Compound	System	Theory	Remark	Most stable charge state from the VBM to the CBM of 4H-SiC [e]
O vacancy with added H and OH near the interface of SiO2 on the polar faces of 4H-SiC	0.7 Å deep in amorphous SiO$_2$ measured from interface 2, SiO$_2$ on the (000-1) C face of 4H-SiC	HISS	one site in one model; shallow levels aren't counted; a lower structure may be missing; its depth differs with its charge	0.00